Na3Co2SbO6 (space group C2/m) by r2SCAN+U → mass density 5.05 g/cm3, decomposition energy (negative if stable) -50 meV per atom
Li2PbO3 (space group C2/c) by GGA-PBE → mass density 6.68 g/cm3, decomposition energy (negative if stable) -14 meV per atom, cohesive energy 4.00 eV/atom
SeOBrCl3 (space group P1) by optB86b-vdW → mass density 2.92 g/cm3, decomposition energy (negative if stable) 42 meV per atom
CdSrK2Sb2 (space group Pmc2_1) by r²SCAN → mass density 4.26 g/cm3, decomposition energy (negative if stable) -14 meV per atom, cohesive energy 2.40 eV/atom
VTiO3N (space group C2/m) by r²SCAN → mean atomic volume 11.7 Å³/atom
U3K2O10 (space group I4/mmm) by r2SCAN+U → E_f -2.93 eV/atom
RbCaBr3 (space group Pnma) by r2SCAN+rVV10 → E_f -2.21 eV/atom
CrRuCl6 (space group R3), element: Ru by PBEsol+U+V → mean linear-response U 4.98 eV, average metal–ligand intersite Hubbard V from linear response 0.53 eV, d-projected weight at the valence-band maximum (VBM) within PBEsol+U+V 31 %
CrMnCsSe2 (space group Cccm) by r²SCAN → E_f -1.01 eV/atom
Mo3Li2N2S4 (space group Cm) by r2SCAN+rVV10 → total magnetic moment per atom 0.00 μB/atom
Ca2Y2S5 (space group P4/m) by r2SCAN+rVV10 (remark: the crystal is unstable) → energy change ΔE on losing sulfur as a solid 1.13 eV per S atom
HgRb2Cl4 (space group I4/mmm) by r2SCAN+rVV10 → total magnetic moment per atom 0.00 μB/atom